rev-vdW-DF2 gives the reaction of adsorbed Al(CH3)2 with adsorbed WBr5 to form adsorbed Al(CH3)2Br and WBr4 on W(110) (remark: the saddle is mainly another motion than the bond's breaking; a reactant or product has no intact minimum; further bonds break past the saddle) a W-Br separation at the saddle point for the dissociating bond of 2.68 Å, a forming Al-Br bond distance at the TS of 3.33 Å, an abs(ν_imag) at the TS, rigid slab of 35 1/cm, a net atomic Bader charges summed over the adsorbate in the transition state of -1.17 e and a zero-point energy correction to the forward activation energy of -0.01 eV.